SrRuO4 (strontium ruthenium oxide) (I41/a, tetragonal)
functional: r2SCAN
net spin moment: 0.00 Bohr magnetons per atom

Dy3Ir3Sb2 (dysprosium iridium antimonide) (Cmcm, orthorhombic)
functional: PBE
remark: 4f moments left out
net spin moment: 0.00 Bohr magnetons per atom

La2MnCrO6 (lanthanum manganese chromium oxide) (P-1, triclinic)
functional: r2SCAN
net spin moment: 0.00 Bohr magnetons per atom

potassium lanthanum sulfide (R-3m, rhombohedral)
functional: PBE
net spin moment: 0.00 Bohr magnetons per atom

Ni5Mn2O8 (nickel manganese oxide) (Immm, orthorhombic)
functional: r2SCAN+U
net spin moment: 0.40 Bohr magnetons per atom

Ge4 Mn1 Ni6 Si2 (P6/mmm, hexagonal)
functional: PBE
net spin moment: 0.00 Bohr magnetons per atom

CuTi3S6 (copper titanium sulfide) (P-3m1, trigonal)
functional: r2SCAN
net spin moment: 0.00 Bohr magnetons per atom

lithium perchlorate (I41/amd, tetragonal)
functional: rev-vdW-DF2
net spin moment: 0.00 Bohr magnetons per atom